Calculated properties

Calculations on johannsenite (CaMnSi2O6) with r2SCAN+U yield an electron mass (at 34° from c) of 0.42 m_e, an electron mass (along b) of 0.45 m_e and an electron mass (at 34° from the normal to the bc plane) of 0.47 m_e. With r2SCAN+rVV10, we obtain for C6H4N3NaO3S (space group P2_1/c, #14) an electron mass (normal to the ab plane) of 3.3 m_e, an electron mass (along b) of 6.3 m_e and an electron mass (along a) of 48 m_e. With DFT-r2SCAN, we obtain for monoclinic silver(I) thiocyanate an electron mass (along b) of 0.68 m_e, an electron mass (along c) of 1.8 m_e and an electron mass (normal to the bc plane) of 3.8 m_e. With r2SCAN+U, we obtain for SrCo3(PO4)3 (space group Imma, #74) an electron mass (along a) of 1.4 m_e and an electron mass (along c) of 2.1 m_e. With DFT-r2SCAN, we obtain for AmClF2 (space group Cmcm, #63) an electron mass (along c) of 12 m_e and an electron mass (along a) of 38 m_e. With DFT-r2SCAN, we obtain for YGaTeO6 (space group P-31c, #163) an electron mass (in the ab plane) of 0.47 m_e and an electron mass (along c) of 0.58 m_e. With r2SCAN+U+rVV10, we obtain for iron iridium bromide (Fe2IrBr8) (space group Cm, #8) an electron mass (along b) of 29 m_e. Calculations on Li8NpO6 (space group R-3) with DFT-r2SCAN yield an electron mass (in the ab plane) of 27 m_e. Calculations on calcium tin sulfide (Ca3SnS4) (space group P4/mmm, #123) with DFT-r2SCAN yield an electron mass (in the ab plane) of 0.11 m_e and an electron mass (along c) of 10 m_e. Calculations on lithium neodymium holmium selenide (Li3NdHo2Se6) (space group C2/m, #12) with DFT-r2SCAN yield an electron mass (along a) of 0.42 m_e, an electron mass (along b) of 0.42 m_e and an electron mass (normal to the ab plane) of 0.53 m_e. With r2SCAN+U, we obtain for FeZrTaO6 (space group P42nm) an electron mass (in the ab plane) of 17 m_e and an electron mass (along c) of 7.3 m_e. With DFT-r2SCAN, we obtain for barium calcium zirconium oxide (BaCaZr2O6) (space group Cmmm, #65) an electron mass (along c) of 0.39 m_e, an electron mass (along a) of 0.45 m_e and an electron mass (along b) of 1.8 m_e. With r2SCAN+rVV10, we obtain for borazane (space group Cmc2_1, #36) an electron mass (along b) of 0.67 m_e, an electron mass (along a) of 0.69 m_e and an electron mass (along c) of 1.0 m_e. With DFT-r2SCAN, we obtain for calcium bismuth ruthenium oxide (CaBiRuO6) (space group P-31c, #163) an electron mass (in the ab plane) of 1.0 m_e and an electron mass (along c) of 12 m_e. With r2SCAN+U, we obtain for radium manganese fluoride (Ra2MnF6) (space group P-3m1, #164) an electron mass (in the ab plane) of 0.39 m_e and an electron mass (along c) of 0.45 m_e. Calculations on RbH2ICl8 (space group P-1) with r2SCAN+rVV10 yield an electron mass (at 4° from [1−10]) of 1.9 m_e, an electron mass (at 15° from [110]) of 6.3 m_e and an electron mass (at 6° from c) of 12 m_e. Calculations on K2S2O5 (space group P2_1/m, #11) with DFT-r2SCAN yield an electron mass (at 10° from the normal to the bc plane) of 1.8 m_e, an electron mass (along b) of 2.8 m_e and an electron mass (at 10° from c) of 4.7 m_e. Calculations on C38H32F2N2Si2 (space group P-1, #2) with r2SCAN+rVV10 yield an electron mass (at 14° from the normal to the ac plane) of 1.3 m_e and an electron mass (at 12° from a) of 7.6 m_e. Calculations on MnVO3-II with r2SCAN+U yield an electron mass (along a) of 0.60 m_e and an electron mass (along c) of 1.9 m_e. With r2SCAN+rVV10, we obtain for K2NaInP2 (space group Ibam) an electron mass (along c) of 0.19 m_e, an electron mass (along a) of 0.21 m_e and an electron mass (along b) of 0.21 m_e. With r2SCAN+U, we obtain for Fe(SeO3)2 (space group P2_1/c, #14) an electron mass (at 7° from c) of 2.1 m_e, an electron mass (at 7° from the normal to the bc plane) of 2.5 m_e and an electron mass (along b) of 2.7 m_e. With r2SCAN+rVV10, we obtain for C11H13BrN2O2S2 (space group P-1, #2) an electron mass (at 9° from b) of 2.7 m_e, an electron mass (at 22° from a) of 2.9 m_e and an electron mass (at 19° from the normal to the ab plane) of 11 m_e. Calculations on C8H12Cl2N2O2 (space group P-1) with r2SCAN+rVV10 yield an electron mass (at 6° from a) of 2.7 m_e, an electron mass (at 8° from the normal to the ab plane) of 12 m_e and an electron mass (at 8° from b) of 19 m_e. Calculations on K2SbF5 (space group Cmcm) with DFT-r2SCAN yield an electron mass (along c) of 0.90 m_e, an electron mass (along a) of 1.4 m_e and an electron mass (along b) of 1.8 m_e.